Q: What does HSE06 hybrid DFT give for half-Heusler TiPdSn (F-43m, #216)?
A: The theoretical smallest direct gap is 1.688 eV.

Task: estimate the HSE06 hybrid DFT result for Sc2InAlN4 (C2/m, #12).
Answer: theoretical energy band gap 2.77 eV

Q: What does DFT (PBEsol) give for strontium arsenide (Sr3As2) (P-3m1, #164)?
A: The average electron effective mass is 0.42 m_0.

Q: What does DFT (PBEsol) give for B19 TiPt (+2% (001) biaxial strain, out-of-plane dimension fixed)?
A: The frequency of the lowest Γ-point optical mode (negative values denote imaginary frequencies) is 66.68 cm-1.

Task: estimate the DFT-LDA result for AgNi4Zn5 (P4/mmm, #123).
Answer: density of electronic states g(E) within roughly 0.2 eV on either side of the Fermi level 0.371 states/eV per atom

Q: What does HSE06 hybrid DFT give for BaCdPb (P63/mmc, #194)?
A: The frequency of the lowest Γ-point optical mode (negative values denote imaginary frequencies) is -28.80 cm-1.

Task: estimate the BLYP result for Mg3AlGaS6 (R3m, #160).
Answer: formation energy -1.23 eV/atom

Q: What does SevenNet-l3i5 (machine-learned potential) give for WC-type NbN (P-6m2)?
A: The frequency of the lowest Γ-point optical mode (negative values denote imaginary frequencies) is 434.0 cm-1.

Task: estimate the r2SCAN meta-GGA result for theta-aluminium oxide (-2% biaxial strain parallel to (001)).
Answer: total (electronic + ionic) dielectric constant 8.2
When unstrained Al2O3 (amorphous) is measured, the static permittivity is 9.8 (ac value).

Task: estimate the r2SCAN meta-GGA result for Co3PtSi8 (Pm-3m) (remark: doubtful).
Answer: formation energy referenced to the Fm-3m phases of CoSi2 and PtSi2 -0.436 meV/atom

Task: estimate the DFT (PBEsol) result for Ba2Ag2IBr5 (Cm, #8).
Answer: average high-frequency dielectric constant 4.076 and directionally averaged long-wavelength refractive index 2.019

Task: estimate the r2SCAN+rVV10 result for In5NAs4 (Imm2).
Answer: density of electronic states g(E) within roughly 0.4 eV on either side of the Fermi level 0.042 states/eV per atom